Ga3B15P16O2 in P3, distant dopant pair by GGA-PBEsol -> electronic density of states near the Fermi level (within about 0.4 eV) 0.104 states/eV per atom
TiIr2Cu in P4/mmm, Ni(Cu), 1 out of 8 by HSE -> electronic density of states near the Fermi level (within about 0.4 eV) 0.610 states/eV per atom
In4Ga2N5As in P1 by r2SCAN+SOC -> electronic density of states near the Fermi level (within about 0.4 eV) 0.071 states/eV per atom
In2PAs in P3m1, neutral In-on-As antisite, 36-atom cell by HSE -> electronic density of states near the Fermi level (within about 0.4 eV) 0.231 states/eV per atom
Sc4ZrCu in P4/mmm, Cu(i)×, 24 atoms per supercell by r2SCAN+rVV10 -> electronic density of states near the Fermi level (within about 0.4 eV) 1.133 states/eV per atom
ordered In0.5Al2.5N2P in Cm by DFT-LDA -> electronic density of states near the Fermi level (within about 0.4 eV) 0.050 states/eV per atom
Hf3Zr3MnSn2 in P31m by r²SCAN -> electronic density of states near the Fermi level (within about 0.4 eV) 0.934 states/eV per atom
TaZn2 in P63/mmc, Li(Zn) (6-fold site), 1 out of 24 by HSE12 -> electronic density of states near the Fermi level (within about 0.4 eV) 0.398 states/eV per atom